Computed values

* Pt2PdNiSi4 (Pm), -1% biaxial strain in the (100) plane: MACE-MPA-0 (machine-learned potential) strain energy E_s 2.239 meV/atom, average in-plane normal stress (+ tensile, − compressive) -2.508 GPa
* rutile GeO2 (P42/mnm), +1.12% shear strain between [110] and [001]: PET-OMat-S (machine-learned potential) strain energy E_s 0.524 meV/atom, τ 1.512 GPa
* Hf2ZrTiO8 (P-42m), +2.4% biaxial strain in the (001) plane: DFT-r2SCAN atomic volume 11.0 A^3/atom
* InVO2 (Fd-3m): DFT-r2SCAN magnetic moment 0.50 μB/atom
* Sc2Ge2Te5 (P-3m1): rev-vdW-DF2 hole conductivity effective mass (directional harmonic mean) 1.101 m_0
* CuAu-ordered InGaSb2 (P-4m2): DFT-PBEsol bulk modulus K 48 GPa
* HfWO5 (I4mm), at 9 GPa: DFT-PBE a 5.302 angstrom, lattice constant c 9.069 angstrom, density 5.762 g cm⁻³, mean nearest-neighbour (NN) spacing 1.846 angstrom, minimum first-shell coordination distance d_min of Hf 1.930 angstrom, maximum first-shell bond length around hafnium 1.985 angstrom
* MoVN2 (P4/mmm), on the lattice of ZrVN2: DFT (LDA) (remark: doubtful) spin polarization near the Fermi level 23.51 %, maximum spin magnetic moment on a single atom 0.825 Bohr magnetons
* CoGe (Pnma): DFT-PBEsol heat of formation -0.28 eV per atom
* Bi2Sb2P3Br3 (Cm): DFT-PBEsol density of states within about 0.2 eV of the Fermi energy 0.285 states/eV per atom
* W (Fm-3m): EAM (force field) (remark: doubtful: the cell is unstable against strain in DFT) bulk modulus K 167 GPa; vs observed: W (Im-3m): bulk modulus = 311.5 GPa
* FeCo2NiB4 (Pm), -3% biaxial strain in the (100) plane: DFT-PBE (remark: doubtful) strain energy E_s 21.98 meV/atom